Hf3N2O3 (space group Cmcm) was studied in DFT-PBEsol, where its volume per atom equals 13.8 A^3/atom.
the cesium lanthanum molybdenum oxide CsLaMo2O8 (space group P-3m1, no. 164) was studied in DFT (r2SCAN) (remark: without LO-TO splitting), where its top zone-centre optical mode equals 961 cm⁻¹.
intermetallic VPtGa2 (space group P4/mmm, no. 123) was studied in hybrid DFT (HSE06), where its stiffness matrix element C13 equals 141.8 GPa, its stiffness matrix element C33 equals 249.0 GPa, its stiffness matrix element C44 equals 58.17 GPa, its Poisson's ratio νH in the Hill approximation equals 0.350, its polycrystalline P-wave velocity equals 4.825 km s⁻¹ and its transverse acoustic velocity vT in polycrystalline form equals 2.315 km s⁻¹.
intermetallic PdCuZn2 (space group P4/mmm, no. 123) was studied in PET-OMAD-S (machine-learned potential) (remark: doubtful: it relaxed to a cell whose proportions differ from the given one's by over 8%), where its E_form equals -0.32 eV per atom.